First-principles data

At the r²SCAN level, tetragonal Hg$_{3}$SeTe$_{2}$ [I$\bar{4}$m2, No. 119] (P = 4 GPa) shows a volume of 31 Å³/atom.

According to PET-OMat-S (machine-learned potential), orthorhombic Fe$_{3}$CoNi$_{8}$ [Cmmm, No. 65] (+0.5% (001) biaxial strain) has a volume of 11 Å³/atom.

According to r²SCAN, cubic CrCd$_{3}$Te$_{4}$ [P$\bar{4}$3m, No. 215] (in the unit cell of CrCu$_{3}$Te$_{4}$) has a net moment of 0.5 μB/atom.

At the r²SCAN level, hexagonal Ti$_{2}$SnO [P6$_{3}$/mmc, No. 194] shows an energy of formation of -1.4 eV/atom.

At the PET-MAD-S 1.6 (machine-learned potential) level, trigonal sodium hexafluorozirconate [P$\bar{3}$1m, No. 162] shows an energy of formation of -3.7 eV/atom.

According to BLYP, orthorhombic TiTaCo$_{5}$Pt [Pmm2, No. 25] has an energy of formation of -0.3 eV/atom.

According to GFN1-xTB (tight binding), rhombohedral Pb$_{3}$CdTe$_{4}$ [R$\bar{3}$m, No. 166] ((0001)-plane biaxial strain: +2.4%, cell clamped out of plane) has an energy relative to the unstrained cell of 16.39 meV/atom and a mean in-plane stress, positive in tension of 3.476 GPa.

According to r²SCAN, monoclinic ordered Ba$_{0.5}$Sr$_{2.5}$Au$_{2}$Zn$_{2}$As$_{4}$ [C2/m, No. 12] (P = 2 GPa) has a longest distance from Au to its first shell of neighbours of 2.553 Å and a change in volume of -3.225 %.

As measured, Kr (solid, Fm-3m) at ambient pressure has a refractive index of 1.346 (at 546.1 nm, solid at the triple point). At the r2SCAN+D3(BJ) level, cubic krypton [Fm$\bar{3}$m, No. 225] (P = 4 GPa) shows an onset of strong absorption (10 per μm) of 9.277 eV, a reflectance at 589 nm of 5.368 %, a refractive index at 589 nm of 1.603, an extinction coefficient at 589 nm of 0.000, a refractive index at 193 nm of 1.740 and an extinction coefficient at 193 nm of 0.000.

According to HSE06, orthorhombic YPtNi$_{3}$Pd [Imma, No. 74] (remark: doubtful: it includes the strain energy of another functional's geometry) has an energy of formation of -0.4 eV/atom.

At the PET-MAD-S 1.6+D3(BJ) (machine-learned potential) level, alpha-KrF2 [I4/mmm] (at 1 GPa) shows a volume of 18 Å³/atom.

At the PBEsol+DMFT level, WTiCo8Al2 [P3m1] shows a largest lasting moment of a d shell in the paramagnet of 0.372 μB, a largest instantaneous moment of a d shell of 1.611 μB and a mass enhancement of the quasiparticles of 1.482.